DFT results

| compound | system | theory | remark | result |
|---|---|---|---|---|
| reaction CoCp(CO)2* → CoCp(CO)* + CO* on Si-terminated CoSi2(111) precovered with 6.1 Co per nm² | 1.49 nm² cell | RPBE//rev-vdW-DF2 | an adsorbed state may be short-lived; it may split as it lands | transition-state energy relative to the adsorbed reactant 0.08 eV |
| the reaction MoCp(CO)2(NO)* → MoCp(CO)2* + NO* on Mo(110) precovered with 11.4 O per nm² | 1.75 nm² cell | RPBE//rev-vdW-DF2 | the layer rearranges into a higher form than its reference, and a lower one may exist; the layer has a lower arrangement that the search missed | transition-state energy relative to the adsorbed reactant 0.75 eV |
| reaction Rh(C2H4)2(Cp)* → Rh(C2H4)2* + (Cp)* on Rh(111) precovered with 1.9 (Cp) per nm² | 1.57 nm² cell | RPBE//rev-vdW-DF2 | only an estimate, as no saddle converged; the reactant is unbound in this method, so this means little | transition-state energy relative to the adsorbed reactant 0.78 eV |
| dissociation step *CCHCHCCCHCHC → *CHCHCCCHCHC + *C on the (100) facet of Ir | - | RPBE//rev-vdW-DF2 | - | transition-state energy relative to the adsorbed reactant 1.39 eV |
| reaction Ru(acac)2(CO)2* → Ru(CH3C(O)CC(CH3)O)(acac)(CO)2* + H* on Al-terminated RuAl(100) precovered with 22.3 Ru per nm² | 1.61 nm² cell, acac: acetylacetonate | RPBE//rev-vdW-DF2 | the program warned about an electronic state; the search may have missed a lower arrangement of the layer | transition-state energy relative to the adsorbed reactant 0.88 eV; E_TS relative to the gas-phase reactant -0.83 eV |
| the reaction Hf(CH2)(CH3)Cp2* → Hf(CH3)Cp2* + CH2* on Si-terminated HfSi(210) (axes b < c < a) | - | optB88-vdW//rev-vdW-DF2 | the same calculation in rev-vdW-DF2 missed its lab check | transition-state energy relative to the adsorbed reactant 0.91 eV |
| surface step CCHCHCC* → CHCHC* + C2* on aluminum/copper-terminated η2-CuAl(001), cell axes b < c < a | - | optB88-vdW//rev-vdW-DF2 | the same calculation in rev-vdW-DF2 missed its lab check | transition-state energy relative to the adsorbed reactant 1.76 eV |
| reaction HI* → H* + I* on Ru(0001) precovered with 1.3 hfac per nm² | 1.59 nm² cell, hfac: hexafluoroacetylacetonate | r2SCAN+rVV10//rev-vdW-DF2 | the same calculation in rev-vdW-DF2 missed its lab check on clean surfaces' barriers; the saddle is mainly another motion than the bond's breaking | transition-state energy relative to the adsorbed reactant 0.07 eV; reverse activation barrier from the separately adsorbed products 2.47 eV |
| the reaction Al(CH3CH(CH2)CH3)Cl2* → Al(CH3CH(CH2)CH3)Cl* + Cl* on Al-terminated D023-ZrAl3(110) | - | rev-vdW-DF2 | this method missed its lab check | transition-state energy relative to the adsorbed reactant 0.12 eV; E_TS relative to the gas-phase reactant -1.98 eV |
| SiI3* dissociation into SiI2* and I* on the Si-terminated C49-TiSi2(021) surface (a < c < b) | - | rev-vdW-DF2 | this method missed its lab check; the surface itself rearranges; an adsorbate has partly split; DFT didn't follow the whole path; the saddle is mainly another motion than the bond's breaking | transition-state energy relative to the adsorbed reactant 0.23 eV |
| the reaction CH2N* → HCN* + H* on Al-terminated θ-CuAl2(001) precovered with 8.2 N per nm² | 1.46 nm² cell | r2SCAN+rVV10//rev-vdW-DF2 | the same calculation in rev-vdW-DF2 missed its lab check on clean surfaces' barriers; the surface itself rearranges; the layer rearranges into a higher form than its reference, and a lower one may exist; the layer has a lower arrangement that the search missed; the search may have missed a lower arrangement of the layer; may include a further rebuilding of the surface | transition-state energy relative to the adsorbed reactant 0.94 eV |
| reaction NiCl2* → NiCl* + Cl* on Ni-terminated δ-Ni2Si(100) (axes b < a < c) precovered with 5.7 Cl per nm² | 1.05 nm² cell | r2SCAN+rVV10//rev-vdW-DF2 | the same calculation in rev-vdW-DF2 missed its lab check on clean surfaces' barriers; an adsorbed state may be short-lived; it may split as it lands; the saddle has no imaginary mode on a rigid slab | transition-state energy relative to the adsorbed reactant 0.76 eV |
| IrF6* → IrF5* + F* on Al/Ir-terminated IrAl(110) with 3.9 preadsorbed C2H5 per nm² | 1.02 nm² cell | optB88-vdW//rev-vdW-DF2 | the same calculation in rev-vdW-DF2 missed its lab check on clean surfaces' barriers | transition-state energy relative to the adsorbed reactant 0.04 eV; E_TS relative to the gas-phase reactant -5.07 eV |
| the reaction WOCl4* → WCl4* + O* on Si-terminated tetragonal WSi2(112) precovered with 4.8 CH3 per nm² | 1.24 nm² cell | optB88-vdW//rev-vdW-DF2 | the same calculation in rev-vdW-DF2 missed its lab check on clean surfaces' barriers; includes a transfer of charge that depends on the cell, and is probably overstated | transition-state energy relative to the adsorbed reactant 1.34 eV |
| hydrogen loss from adsorbed CHC (CHC* → C2* + H*) on the Mo/Si-terminated (110) slab of tetragonal MoSi2 | - | RPBE//rev-vdW-DF2 | - | transition-state energy relative to the adsorbed reactant 1.12 eV |
| the reaction SiHCl3* → SiCl3* + H* on Si-terminated NiSi2(111) precovered with 15.6 Si per nm² | 1.15 nm² cell | RPBE//rev-vdW-DF2 | the reactant is unbound in this method, so this means little | transition-state energy relative to the adsorbed reactant 0.96 eV |
| reaction Ni(acac)2* → Ni(CH3C(O)CHC(CH2)O)(acac)* + H* on Ni/Si-terminated NiSi(111) precovered with 7.8 Ni per nm² | 1.54 nm² cell, acac: acetylacetonate | RPBE//rev-vdW-DF2 | - | transition-state energy relative to the adsorbed reactant 1.22 eV; E_TS relative to the gas-phase reactant 0.97 eV |
| reaction Si2H6* → 2 SiH3* on Si-terminated IrSi(011) (axes b < a < c) precovered with 5.1 F per nm² | 1.57 nm² cell | optB88-vdW//rev-vdW-DF2 | the same calculation in rev-vdW-DF2 missed its lab check on clean surfaces' barriers; an adsorbed state may be short-lived; it may split as it lands; only an estimate, as no saddle converged; further bonds break past the saddle | transition-state energy relative to the adsorbed reactant 0.74 eV |
| HfNBr* → HfBr* + N* on the Hf/N-terminated HfN(100) surface | - | rev-vdW-DF2 | this method missed its lab check | transition-state energy relative to the adsorbed reactant 3.33 eV |
| PH3_ads → PH2_ads + H_ads on aluminum-terminated Ni2Al3(10-11) | - | r2SCAN+rVV10//rev-vdW-DF2 | the same calculation in rev-vdW-DF2 missed its lab check | transition-state energy relative to the adsorbed reactant 0.39 eV; E_TS relative to the gas-phase reactant -0.40 eV |
| reaction Ni(Cp)* → Ni* + (Cp)* on Al-terminated NiAl(100) | - | r2SCAN+rVV10//rev-vdW-DF2 | the same calculation in rev-vdW-DF2 missed its lab check; a much lower path may exist; the saddle is mainly another motion than the bond's breaking | transition-state energy relative to the adsorbed reactant 1.28 eV |
| the reaction C6H6* → cyclo[CCHCHCHCHCH]* + H* on Si-terminated Mo3Si(110) precovered with 17.7 Si per nm² | 1.35 nm² cell | rev-vdW-DF2 | this method missed its lab check on clean surfaces' barriers; the search may have missed a lower arrangement of the layer | transition-state energy relative to the adsorbed reactant 1.09 eV; E_TS relative to the gas-phase reactant 0.46 eV; transition-state destabilisation relative to the clean surface, both energies referenced to the gas (positive = less stable) -0.03 eV |
| the reaction Sc(acac)3* → Sc(acac)2* + acac* on Al/Sc-terminated Al3Sc(111) precovered with 15.3 Al per nm² | 2.03 nm² cell, acac: acetylacetonate | RPBE//rev-vdW-DF2 | the surface itself rearranges; an adsorbed state may be short-lived; the barrier may be far too high, as the path may not begin at the reactant's lowest pose; DFT didn't follow the whole path; the reactant is unbound in this method, so this means little | transition-state energy relative to the adsorbed reactant 0.88 eV |